Simulation summary

With r2SCAN, we obtain for KAlO<sub>3</sub> in P4mm a crystal density of 2.736 g/cm3, a mean NN distance of 1.978 Å, an a of 3.429 Å, a unit-cell edge length c of 5.890 Å and an average distance from the Al site to its 5 nearest neighbors of 1.815 Å.

With r2SCAN, we obtain for Cd2ScIn3O8 in R-3m a crystal density of 6.425 g/cm3, a mean NN distance of 2.158 Å, an a of 6.496 Å, a unit-cell edge length c of 15.75 Å, an average bond length from In to its 6 closest atoms of 2.184 Å and an average bond length from Sc to its 6 closest atoms of 2.134 Å.

Calculations on ScSb<sub>3</sub>Se<sub>3</sub>Te<sub>3</sub> in Pm with r²SCAN+rVV10 yield a crystal density of 5.791 g/cm3, a mean NN distance of 2.797 Å, an a of 7.195 Å, a b of 4.095 Å, a unit-cell edge length c of 10.29 Å and a ∠(a, c) of the conventional cell of 103.1 degrees.

Calculations on TaIrSn in F-43m with r2SCAN yield a crystal density of 13.75 g/cm3, a mean NN distance of 2.682 Å, an a of 6.193 Å and an average distance from the Sn site to its 4 nearest neighbors of 2.682 Å.